DFT results

Sr3Co2Sn7 in No. 65 by r2SCAN -> elastic constant (C11) 99.9 GPa, elastic constant (C12) 39.2 GPa, elastic constant (C13) 33.4 GPa, elastic constant (C22) 102 GPa, elastic constant (C23) 30.7 GPa, elastic constant (C33) 90.9 GPa
NaEuCu2F8 in No. 97 by r²SCAN+U -> formation energy -2.79 eV per atom